DFT results

Formula	Case	Theory	Remark	Result
surface-bound SiI2 on silicon-terminated NbSi2(10-12)	-	r2SCAN+rVV10//rev-vdW-DF2	the same calculation in rev-vdW-DF2 missed its lab check; the surface itself rearranges; some starts fell apart, so it may be short-lived	E_ads (negative if bound) -2.86 eV; formation energy referenced to gas-phase HI, SiH4 and H2 -2.68 eV
MeNH2 adsorbed on α-cristobalite SiO2(101) with 2.4 OSiMe3 and 2.4 OH per nm²	coverage 0.61 per nm², intact	CCSD(T)-corrected RPA+rSE//r2SCAN+rVV10	not checked against measurements; distant slab atoms move, so it may depend on the cell's size; one of several forms of this termination	adsorption energy E_ads (negative = exothermic) -0.74 eV
CO2 on an otherwise clean Mo(110) surface	coverage 0.89 per nm², intact	vdW-DF2	the same calculation in r2SCAN+rVV10 missed its lab check; at best metastable, as a reacted form is lower in r2SCAN+rVV10	adsorption energy E_ads (negative = exothermic) -0.90 eV
CHF3 adsorbed on amorphous Al2O3 with 7.2 OH per nm²	coverage 0.90 per nm², intact	RPBE-D3//r2SCAN+rVV10	not checked against measurements; one small patch, and a learned potential made the glass; the surface is metastable, as it has a lower form	adsorption energy E_ads (negative = exothermic) -0.33 eV
CH4/Si(111):Cl, with each top-layer Si bonded to a single Cl	coverage 0.87 per nm², intact	rev-vdW-DF2//r2SCAN+rVV10	not checked against measurements	adsorption energy E_ads (negative = exothermic) -0.10 eV
BH3 adsorbed on Ir(111) precovered with 21.3 B per nm²	1.03 nm² cell	r2SCAN+rVV10//rev-vdW-DF2	the same calculation in rev-vdW-DF2 missed its lab check on clean surfaces; the surface itself rearranges; the search may have missed a lower arrangement of the layer	E_ads (negative if bound) -2.39 eV; weakening of adsorption relative to the clean surface (positive if weaker) 0.83 eV
AlMe2Cl adsorbed on β-Si3N4(10-10) with 4.5 NH2 and 4.5 NH per nm²	coverage 0.76 per nm², intact	rev-vdW-DF2//r2SCAN+rVV10	not checked against measurements; counts from the monomer, though the vapour can be largely dimers	adsorption energy E_ads (negative = exothermic) -1.81 eV
EtSH adsorbed on hydroxylated monoclinic HfO2(-111), with 2.3 terminal OH and 2.3 bridging OH per nm²	coverage 0.76 per nm², intact	ωB97M-V//r2SCAN+rVV10	not checked against measurements	adsorption energy E_ads (negative = exothermic) -1.10 eV
BCl3/Rh(211) adsorption system	-	r2SCAN+rVV10//rev-vdW-DF2	the same calculation in rev-vdW-DF2 missed its lab check; the slab's lower magnetic state isn't used	E_ads (negative if bound) -2.16 eV; formation energy referenced to gas-phase HCl, BH3 and H2 -4.57 eV
O atom adsorbed on the clean W(110) surface	coverage 0.88 per nm²	RPA@PBEsol//r2SCAN+rVV10	not checked against measurements; the RPA's k-mesh may be too coarse	adsorption energy E_ads (negative = exothermic) -6.61 eV
SiCl2 adsorbed on the hydroxylated anatase TiO2 (001) surface (4.7 terminal OH nm⁻²)	coverage 0.78 per nm², intact	RPBE-D3//r2SCAN+rVV10	not checked against measurements; the gap nearly closes, so it's sensitive to the cell and method; the real surface's reconstruction is left out; a bond of the surface opens	adsorption energy E_ads (negative = exothermic) -2.76 eV
atomic N adsorbed on Si0.5Ge0.5(100), with OH on each dimer's Si and H on its Ge, on alternate sides of the row	coverage 0.82 per nm²	HSE06-D3//r2SCAN+rVV10	not checked against measurements; the gap nearly closes, so it's sensitive to the cell and method; one random arrangement of the alloy; a bond of the surface opens	adsorption energy E_ads (negative = exothermic) -4.45 eV; binding energy relative to ½ N2 (negative = more stable than ½ N2) 0.46 eV
W(CO)6 adsorbed on clean Ge(100)-(2×2), primitive cell, buckled dimers	coverage 0.78 per nm², intact	rev-vdW-DF2//r2SCAN+rVV10	the same calculation in r2SCAN+rVV10 missed its lab check; at best metastable, as a reacted form is lower in r2SCAN+rVV10	adsorption energy E_ads (negative = exothermic) -0.41 eV
GaMe3 adsorbed on bare wurtzite ZnO(10-10)	coverage 0.75 per nm², intact	ωB97M-V//r2SCAN+rVV10	not checked against measurements; partly dissociated, with a bond stretched by over 18%	adsorption energy E_ads (negative = exothermic) -1.75 eV
CH3F adsorbed on bare NiSi(010), in the setting Pnma, whose b is the shortest axis	coverage 0.89 per nm², intact	vdW-DF2	not checked against measurements; the thin slab distorts; the surface is metastable, as it has a lower form	adsorption energy E_ads (negative = exothermic) -0.21 eV
HiPr-amd adsorbed on Al/Co-terminated CoAl(110)	HiPr-amd: N,N'-diisopropylacetamidine	RPBE//rev-vdW-DF2	the same calculation in rev-vdW-DF2 missed its lab check; the program warned about an electronic state	E_ads (negative if bound) 0.53 eV; formation energy referenced to gas-phase CH4, NH3 and H2 8.78 eV